Calculated properties

Crystal; Case; Functional; Remark; Result
bare Ta(110) slab; "surface Ta atom (bonded to 10 Ta, and to O of the adsorbate; level with the adsorbate-free surface's top heavy atom; one of 2 alike) beside reacted MeOH (split into CH3O (on Ta) and H (on Ta)), coverage 0.81 × 10¹⁴ cm⁻²"; RPBE ΔSCF on r2SCAN+rVV10 geometries; other products may be lower; "Ta 4f7/2 core-electron binding energy (CEBE) from E_F on a scale anchored to one measured line 22.02 eV; Ta 4f7/2 core-level shift with respect to the substrate line 0.45 eV"
clean, distorted cubic TaN(100) surface; "surface Ta atom (bonded to H and 5 N; 0.5 Å below the adsorbate-free surface's top heavy atom; one of 3 alike) beside reacted trisilylamine (split into SiH2 (on N and Ta), 3 × H (on Ta) and H4NSi2 (on N and Ta)), coverage 0.65 × 10¹⁴ cm⁻²"; PBEsol ΔSCF on r2SCAN+rVV10 geometries; "its lab check passed, but had no case like this; the thin slab distorts; the surface is metastable, as it has a lower form; the slab is probably too thin, so it may be 0.4 eV off; its calibration, in a metal, may not carry over; other products may be lower"; Ta 4f7/2 core-electron binding energy (CEBE) from E_F on a scale anchored to one measured line 23.44 eV
bare Ru(0001) slab; "Ta atom (in C8H24N4Ta; bonded to 4 N, and to Ru of the surface) of reacted Ta(NMe2)5 (split into C8H24N4Ta (on Ru) and C2H6N (on Ru)), coverage 0.99 × 10¹⁴ cm⁻²"; r2SCAN ΔSCF on r2SCAN+rVV10 geometries; "its lab check passed, but had no case like this; its calibration, in a metal, may not carry over; other products may be lower; less sure for a transition metal in a compound"; Ta 4f7/2 core-electron binding energy (CEBE) from E_F on a scale anchored to one measured line 23.98 eV
amorphous SiO2 with 4.1 OH groups/nm²; "Ta atom (in C10H31N5Ta; bonded to 5 N, and to O of the surface) of reacted Ta(NMe2)5 (turned into C10H31N5Ta (with H from the slab, on O)), coverage 0.69 × 10¹⁴ cm⁻²"; HSE06 ΔSCF on r2SCAN+rVV10 geometries; "its lab check passed, but had no case like this; one small patch, and a learned potential made the glass; the surface is metastable, as it has a lower form; its calibration, in a metal, may not carry over; other products may be lower; less sure for a transition metal in a compound"; BE(Ta 4f7/2) relative to E_vac of the surface prior to adsorption (single-line experimental calibration) 29.96 eV
bare Mo(110); "Ta atom (in C8H24N4Ta; bonded to 4 N, and to Mo of the surface) of the adsorbed product of the step Ta(NMe2)5 → Ta(NMe2)4* + NMe2*, coverage 0.89 per nm²"; RPBE ΔSCF on r2SCAN+rVV10 geometries; "its lab check passed, but had no case like this; its calibration, in a metal, may not carry over; the product may have lower forms; less sure for a transition metal in a compound"; Ta 4f7/2 core-electron binding energy (CEBE) from E_F on a scale anchored to one measured line 23.72 eV
β-Si3N4(0001) with 6.0 NH2 and 6.0 NH per nm²; "Ta atom (in C8H24N4Ta; bonded to 4 N, and to N of the surface) of the adsorbed product of the step N-H* + Ta(NMe2)5 → N-Ta(NMe2)4* + HNMe2, coverage 0.67 per nm²"; r2SCAN ΔSCF on r2SCAN+rVV10 geometries; "its lab check passed, but had no case like this; its calibration, in a metal, may not carry over; the product may have lower forms; less sure for a transition metal in a compound"; BE(Ta 4f7/2) relative to E_vac of the surface prior to adsorption (single-line experimental calibration) 28.56 eV
gaseous (tert-butylimido)tris(diethylamido)tantalum (Ta(NtBu)(NEt2)3); Ta atom (bonded to 4 N), free gas-phase molecule; r2SCAN ΔSCF on r2SCAN+rVV10 geometries; "its lab check passed, but lacked some of these elements; its calibration, in a metal, may not carry over; less sure for a transition metal in a compound"; Ta 4f7/2 photoelectron peak position on a vacuum-referenced binding-energy scale calibrated with one experimental line 28.84 eV
clean RuAl(110) slab; "Ta atom (in Cl4Ta; bonded to 4 Cl, and to 2 Ru and 2 Al of the surface) of reacted TaCl5 (split into Cl4Ta (on Al and Ru) and Cl (on Al and Ru)), coverage 1.00 × 10¹⁴ cm⁻²"; PBEsol ΔSCF on r2SCAN+rVV10 geometries; "its lab check passed, but had no case like this; its calibration, in a metal, may not carry over; other products may be lower; less sure for a transition metal in a compound"; Ta 4f7/2 core-electron binding energy (CEBE) from E_F on a scale anchored to one measured line 24.00 eV
bare C54-TiSi2(001); Ta atom (bonded to 5 Cl, and to 2 Si and 2 Ti of the surface) of intact adsorbed TaCl5, coverage 0.64 per nm²; r2SCAN ΔSCF on r2SCAN+rVV10 geometries; "its lab check passed, but had no case like this; the thin slab distorts; the surface is metastable, as it has a lower form; its calibration, in a metal, may not carry over; at best metastable, as a reacted form is lower; less sure for a transition metal in a compound"; Ta 4f7/2 core-electron binding energy (CEBE) from E_F on a scale anchored to one measured line 23.67 eV
p(2×2)-O/Ir(111) (0.25 ML, fcc hollow); Ta atom (bonded to 5 Cl, and to O of the surface) of intact adsorbed TaCl5, coverage 0.98 × 10¹⁴ cm⁻²; PBEsol ΔSCF on r2SCAN+rVV10 geometries; "its lab check passed, but had no case like this; its calibration, in a metal, may not carry over; at best metastable, as a reacted form is lower; a bond of the surface opens; less sure for a transition metal in a compound"; Ta 4f7/2 core-electron binding energy (CEBE) from E_F on a scale anchored to one measured line 24.45 eV
gaseous tantalum pentachloride (TaCl5); Ta atom (bonded to 5 Cl), free gas-phase molecule; r2SCAN ΔSCF on r2SCAN+rVV10 geometries; "its lab check passed, but lacked some of these elements; its calibration, in a metal, may not carry over; less sure for a transition metal in a compound"; Ta 4f7/2 photoelectron peak position on a vacuum-referenced binding-energy scale calibrated with one experimental line 33.85 eV
bare Rh(111); "Ta atom (in C8H24N4Ta; bonded to 4 N, and to Rh of the surface) of reacted Ta(NMe2)5 (split into C8H24N4Ta (on Rh) and C2H6N (on Rh)), coverage 1.01 per nm²"; r2SCAN ΔSCF on r2SCAN+rVV10 geometries; "its lab check passed, but had no case like this; its calibration, in a metal, may not carry over; other products may be lower; less sure for a transition metal in a compound"; Ta 4f7/2 core-electron binding energy (CEBE) from E_F on a scale anchored to one measured line 24.09 eV
clean TaC(100) slab; -; r2SCAN ΔSCF on r2SCAN+rVV10 geometries; "its lab check passed, but had no case like this; its calibration, in a metal, may not carry over"; bulk Ta 4f7/2 binding energy (interior line, referenced to the Fermi level, calibrated to one measured line) 23.63 eV
α-Al2O3 (0001) (hydroxylated, bridging OH: 15.3 nm⁻²); Ta atom (bonded to 5 F, and to O of the surface) of intact adsorbed TaF5, coverage 0.73 × 10¹⁴ cm⁻²; PBEsol ΔSCF on r2SCAN+rVV10 geometries; "its lab check passed, but had no case like this; its calibration, in a metal, may not carry over; a bond of the surface opens; less sure, as electrons probably drifted into a level that the hole pulls down; less sure for a transition metal in a compound"; BE(Ta 4f7/2) relative to E_vac of the surface prior to adsorption (single-line experimental calibration) 32.00 eV
clean TiN(100) slab; Ta atom (bonded to 5 Cl, and to N of the surface) of intact adsorbed TaCl5, coverage 0.86 × 10¹⁴ cm⁻²; r2SCAN ΔSCF on r2SCAN+rVV10 geometries; "its lab check passed, but had no case like this; its calibration, in a metal, may not carry over; less sure for a transition metal in a compound"; Ta 4f7/2 core-electron binding energy (CEBE) from E_F on a scale anchored to one measured line 24.24 eV
bare Si(100), with buckled dimers (p(2×2)); Ta atom (bonded to 5 F, and to Si of the surface) of intact adsorbed TaF5, coverage 0.85 per nm²; PBEsol ΔSCF on r2SCAN+rVV10 geometries; "its lab check passed, but had no case like this; partly dissociated, with a bond stretched by over 18%; its calibration, in a metal, may not carry over; less sure, as electrons probably drifted into a level that the hole pulls down; less sure for a transition metal in a compound"; BE(Ta 4f7/2) relative to E_vac of the surface prior to adsorption (single-line experimental calibration) 31.65 eV